First-principles data

trigonal CsSc3Te4 (P-3m1, trigonal) by r2SCAN meta-GGA → magnetization M 0.00 Bohr magnetons per atom
Ag2Se (Pnma), (012) surface by r2SCAN meta-GGA (remark: perhaps lowered by a distortion) → surface energy 0.37 J/m^2
CaZrO3 (R-3) by HSE06 hybrid DFT → computed VBM–CBM gap 6.56 eV
monoclinic Sn5Se4 (P2_1/c, monoclinic), compare: mixture by PBEsol against the same mixture relaxed again → E(compound) − E(competing-phase mixture) in PBEsol 95 meV per atom
SrNi4P3 (P4/mmm) by r2SCAN meta-GGA → crystallographic density D_x 5.76 g/cm³, energy relative to competing phases 38 meV per atom, cohesion energy 4.55 eV atom⁻¹, DOS at the Fermi level 0.60 per eV per atom
cubic MoOsZn4 (F-43m, cubic) by r2SCAN meta-GGA → computed VBM–CBM gap 0.00 eV
YGa3N4 (Cm) by r2SCAN meta-GGA → shear modulus 57 GPa, Young's modulus (Y) 153 GPa
tetragonal BaLa2Mn6Si6 (I4/mmm, tetragonal) by r2SCAN meta-GGA → enthalpy of formation -0.55 eV atom⁻¹
tetragonal RuGa3 (P4_2/mnm, tetragonal), temperature: 300, doping: 20 by r2SCAN meta-GGA → n-type N_v*K* at room temperature and a carrier density of 10²⁰ cm⁻³ 1.8, n-type PF_best/PF_worst at room temperature and the optimal doping for the best axis 1.0, p-type Fermi surface complexity factor N_v*K* at 10²⁰ cm⁻³ and 300 K 3.5, p-type PF_best/PF_worst at room temperature and the optimal doping for the best axis 1.7
tetragonal LuPb2 (I4/mmm, tetragonal) by r2SCAN meta-GGA → magnetization M 0.00 Bohr magnetons per atom
hexagonal TaFeB (P-62m, hexagonal) by r2SCAN meta-GGA → crystallographic density D_x 12.49 g/cm³, energy relative to competing phases 32 meV per atom, cohesion energy 6.84 eV atom⁻¹, DOS at the Fermi level 0.39 per eV per atom
monoclinic Hf15AuGe16 (Cm, monoclinic), non-spin-polarized by r2SCAN meta-GGA → average volume per atom 18.4 A^3/atom
hexagonal Nb2SnB (P6_3/mmc, hexagonal) by r2SCAN meta-GGA → enthalpy of formation -0.48 eV atom⁻¹
Sb2SiS4 (R-3m), (10-14) surface by r2SCAN+rVV10 (remark: perhaps lowered by a distortion) → surface energy 0.19 J/m^2
orthorhombic Er3Au4Al4 (Immm, orthorhombic) by r2SCAN meta-GGA → enthalpy of formation -0.84 eV atom⁻¹
orthorhombic LaIn4 (Imma, orthorhombic) by r2SCAN+rVV10 → average volume per atom 26.2 A^3/atom
tetragonal LiSc2GaO (P4/mmm, tetragonal), neutral O-site vacancy by r2SCAN meta-GGA → total magnetic moment difference (cell with one vacancy minus perfect cell) 0.00 μ_B
monoclinic Ra2Mg(PO4)2 (P2_1/c, monoclinic) by r2SCAN meta-GGA → average volume per atom 15.4 A^3/atom
rhombohedral ZnAl10O16 (R3m, rhombohedral) by G0W0@r2SCAN → computed G0W0 band gap 7.96 eV
rhombohedral Pr2GeS (R-3m, rhombohedral) by r2SCAN meta-GGA (remark: 4f moments left out) → magnetization M 0.00 Bohr magnetons per atom
trigonal Sr2H3I (P-3m1, trigonal) by r2SCAN meta-GGA → enthalpy of formation -1.01 eV atom⁻¹
tetragonal Mo5Si3(3 1 0) surface by DFT (PBEsol) → surface energy 2.84 J/m^2
KAg2TaSe4 (Ama2) by r2SCAN+rVV10 → crystallographic density D_x 5.35 g/cm³, energy relative to competing phases 18 meV per atom, cohesion energy 4.03 eV atom⁻¹
ZrPd6Tl (P4/mmm), (113) surface by r2SCAN meta-GGA → surface energy 1.53 J/m^2
rhombohedral CdGaPS (R3m, rhombohedral) by HSE06 hybrid DFT → computed VBM–CBM gap 2.10 eV
rhombohedral ScGa(BO3)2 (R-3, rhombohedral) by r2SCAN meta-GGA → crystallographic density D_x 4.16 g/cm³, energy relative to competing phases 0 meV per atom, cohesion energy 6.44 eV atom⁻¹
monoclinic Ba3Mo2O8 (C2, monoclinic) by r2SCAN+U → K_0 58 GPa
rhombohedral Dy5Se4 (R-3m, rhombohedral) by r2SCAN+rVV10 → average volume per atom 24.7 A^3/atom
Hf2BBi (P63/mmc), interstitial O by r2SCAN meta-GGA → interstitial oxygen binding energy 3.09 eV, V(host + one O atom) − V(host) 8.9 Å3, change in total magnetic moment of the cell on adding one O atom 0.00 μ_B
orthorhombic Na2AgIn3 (Pmm2, orthorhombic) by r2SCAN+rVV10 → crystallographic density D_x 5.83 g/cm³, energy relative to competing phases 50 meV per atom, cohesion energy 2.38 eV atom⁻¹, DOS at the Fermi level 0.33 per eV per atom
BeGeN2 (Pna21), (120) surface by r2SCAN meta-GGA → VBM depth below vacuum 5.49 eV
tetragonal MgZr2Ag (P4mm, tetragonal) by r2SCAN meta-GGA → magnetization M 0.00 Bohr magnetons per atom